Calculated properties

BaY₂Hf₄Se₁₂ (C2/m) by r²SCAN+rVV10 → volume 29 Å³/atom
Sc₁₈Hf₄Zn₄₁ (P3) by DFT (r2SCAN) → ΔHf -0.4 eV/atom
RbHf₃N₄ (P6₃mc) by DFT (r2SCAN) (remark: the magnetic order is undecided) → maximum atomic magnetic moment μ_max 0.07 μB, saturation magnetization 0.05 T, magnitude of the spin polarisation of the Fermi-level density of states 20 %
Rh3Sn4Sb3O20 (Cmm2), elements: metals by DFT-LDA → minimum anti-site pair energy -0.39 eV
Mg₂RuCl₆ (C2/m) by hybrid DFT (HSE06) → calculated electronic band gap 3.6 eV
CsAgHfTe₃ (Cmcm) by r²SCANh → volume 34 Å³/atom
MgIn₃As₃Te (R3m), (11-20) facet by r²SCAN+rVV10 → surface energy 0.6 J/m^2
MgCd7Te8 (F-43m) by r²SCAN+rVV10 → elastic shear modulus 13 GPa, modulus of elasticity 37 GPa
Pt₅Al₃ (Cmmm) by DFT (r2SCAN) → volume 15 Å³/atom
La₃N₄H₃ (R3m) by DFT (r2SCAN) → magnetization M 0.0 μ_B/atom
Cu(HSO₄)₂ (P2₁/c), (10-3) facet by r²SCAN+U+rVV10 → surface energy 0.4 J/m^2
Pt₃AgSn₆ (P-3m1) by DFT (r2SCAN) → magnetization M 0.0 μ_B/atom
2H-VSe₂ (P6₃/mmc), (0001) facet by r²SCAN+rVV10 → surface energy 0.2 J/m^2
RhBO₃ (Pnma) by hybrid DFT (HSE06) → calculated electronic band gap 2.6 eV
L10 MnIr (P4/mmm) by DFT (r2SCAN) → charge-current spin polarization Pj (majority spin positive) 0.00 %, smallest unscreened plasma frequency for any polarisation direction 4.18 eV, maximum plasma frequency over all directions 5.55 eV, ρλ product 10.6 10⁻¹⁶ Ω m², ρ0λ along the optimal transport axis 9.2 10⁻¹⁶ Ω m², highest ρλ among the transport axes 15.5 10⁻¹⁶ Ω m²
Mg₄Fe₇In(SO₄)₈F₈ (P-1) by r²SCAN+U → elastic shear modulus 33 GPa, modulus of elasticity 85 GPa
Li₂AgAuGa₄O₈ (P2/m) by DFT (r2SCAN) → volume 10 Å³/atom
ThRu₂Si₂ (I4/mmm) by DFT (r2SCAN) → ΔHf -1.0 eV/atom
NaSr₃SiS₃ (P-1), (1-10) facet by DFT (r2SCAN) → surface energy 0.4 J/m^2
LiTi₂V₃O₁₂ (Cmcm) by DFT (PBEsol) → magnetization M 0.0 μ_B/atom
Y₅Pd₂Au (I4/mcm), Hᵢ defect by DFT (r2SCAN) → binding energy of a single interstitial H atom 1.19 eV, volume change on inserting one H atom 0.3 Å^3, change in total magnetization of the cell upon insertion of one H atom -1.36 μB
Ra₆AgS₅ (P2₁/m), (20-5) facet by r²SCAN+rVV10 → surface energy 0.4 J/m^2
Li₂Ag₂Zn₂GeSiO₈ (P2₁) by hybrid DFT (HSE06) → calculated direct band gap 3.29 eV, calculated Eg^SOC 2.71 eV, mass per unit volume 5.04 g/cc, energy relative to the most stable decomposition products 26 meV per atom
Ta₃GaN (Cmcm) by DFT (r2SCAN) → ΔHf -0.7 eV/atom